First-principles data

r2SCAN run on AlGa6As7 [#5], neutral aluminum-on-gallium antisite defect (Al_Ga) (site 2 of 3), 56 atoms per supercell, pure elements as reference finished: formation energy = -0.34 eV
PBEsol run on CuBa2PoO6 [#225], neutral copper-on-polonium antisite defect (Cu_Po), 40 atoms per supercell, pure elements as reference (remark: doubtful) finished: formation energy = 3.29 eV
SOGGA run on ZnCu2Pd9 [#123], neutral hydrogen at an interstitial site (H_i), 48 atoms per supercell, pure elements as reference (remark: doubtful: it includes the strain energy of another functional's geometry) finished: formation energy = -0.44 eV
r²SCAN+SOC run on Ba2In5Ga3 [P-4m2], neutral Ga interstitial, 30-atom cell, from the pure elements (remark: doubtful: it includes the strain energy of another functional's geometry) finished: formation energy = 1.58 eV
AM05 run on PdTi2Si2 [#12], neutral palladium-on-titanium antisite defect (Pd_Ti) (site 1 of 2), 30 atoms per supercell, pure elements as reference (remark: doubtful: it includes the strain energy of another functional's geometry) finished: formation energy = 0.82 eV
HSE06 run on Pt2EuSi2 [#69], neutral europium-on-platinum antisite defect (Eu_Pt), 30 atoms per supercell, pure elements as reference (remark: doubtful: it includes the strain energy of another functional's geometry) finished: formation energy = 3.72 eV
optB88-vdW run on InNiRhZr [#216], neutral vacant rhodium site (Va_Rh), 32 atoms per supercell, pure elements as reference (remark: doubtful: it includes the strain energy of another functional's geometry) finished: formation energy = 1.13 eV
MACE-MPA-0 (machine-learned potential) run on Cu2Ag [#8], neutral vacant silver site (Va_Ag) (site 1 of 3), 36-atom cell, Cu-rich growth conditions finished: formation energy = 0.96 eV
r2SCAN run on Cu3Ni2Ba [#63], neutral oxygen at an interstitial site (O_i), 24 atoms per supercell, pure elements as reference finished: formation energy = -2.84 eV
HSE06 run on Ge10Si3C3 [#156], neutral vacant silicon site (Va_Si) (next to 4 Ge), 48 atoms per supercell, pure elements as reference (remark: doubtful: it includes the strain energy of another functional's geometry) finished: formation energy = 0.85 eV
r2SCAN run on AlZr6O [#148], neutral vacant oxygen site (Va_O), 32 atoms per supercell, pure elements as reference finished: formation energy = 5.91 eV
rev-vdW-DF2 run on Ge4Se3Te [Pm], neutral Se-on-Te antisite, 32-atom cell, from the pure elements finished: formation energy = -0.45 eV
MACE-MPA-0 (machine-learned potential) run on MnYb2Se4 [#227], neutral manganese-on-ytterbium antisite defect (Mn_Yb), 28 atoms per supercell, pure elements as reference finished: formation energy = 2.45 eV
PBEsol run on Ag3Au2Mg4 [#164], neutral magnesium-on-silver antisite defect (Mg_Ag) (8-fold site), 36 atoms per supercell, pure elements as reference finished: formation energy = 0.26 eV
PBEsol run on InSbSe3, neutral Sb vacancy in a sheet, 35-atom cell, from the pure elements finished: formation energy = 2.02 eV
PBEsol run on Ca3Pd2In3Ge [P31m], neutral Ca interstitial, 27-atom cell, from the pure elements finished: formation energy = 2.78 eV
SCAN run on ordered Sn0.5Ge0.125Si0.375 [#1], neutral vacant tin site (Va_Sn) (next to 2 Si and 2 Sn), 32 atoms per supercell, pure elements as reference (remark: doubtful: it includes the strain energy of another functional's geometry) finished: formation energy = 1.53 eV
r²SCAN+rVV10 run on InNi5P [#123], neutral vacant nickel site (Va_Ni) (12-fold site), 28 atoms per supercell, pure elements as reference finished: formation energy = 0.62 eV
MACE-MPA-0 (machine-learned potential) run on VTiHf3N5 [#160], neutral vacant vanadium site (Va_V), 40 atoms per supercell, pure elements as reference finished: formation energy = 1.62 eV
r2SCAN run on TiTa2C2Si [#107], neutral vacant titanium site (Va_Ti), 30 atoms per supercell, pure elements as reference finished: formation energy = 6.46 eV
PBEsol run on SnNi5 [#155], neutral vacant nickel site (Va_Ni) (next to 9 Ni and 3 Sn), 24-atom cell, Ni-rich growth conditions finished: formation energy = 0.81 eV
PET-OMat-S (machine-learned potential) run on YbNi2Si2 [I4/mmm], neutral Yb vacancy, 25-atom cell, from the pure elements finished: formation energy = 4.19 eV
r2SCAN run on GaAl2N2As [P3m1], neutral N-on-As antisite (site 2 of 2), 48-atom cell, from the pure elements finished: formation energy = -1.88 eV
MACE-MPA-0 (machine-learned potential) run on Al6Pt4Ba [#187], neutral vacant aluminum site (Va_Al) (12-fold site), 33 atoms per supercell, pure elements as reference finished: formation energy = 1.84 eV